Calculated properties

With HSE06-D3(BJ)//r2SCAN+rVV10, we obtain for a neutral B atom on Ga's site in H-covered GaN(000-1) (H on three top atoms in four, 1.05 nm² cell) (remark: r2SCAN+rVV10 missed its lab check) a subsurface segregation energy from layer 6 to layer 2, negative if favored of -0.95 eV and a segregation energy to the 4th atomic layer from the 6th (negative = energetically favored) of -0.09 eV. With HSE06-D3(BJ)//r2SCAN+rVV10, we obtain for a neutral Ge atom on Ga's site in GaAs (111)B (clean, 2x2 reconstruction) (surface supercell of 1.66 nm²) (remark: r2SCAN+rVV10 missed its lab check; includes a rearrangement of the surface) a subsurface segregation energy from layer 6 to layer 2, negative if favored of -0.30 eV.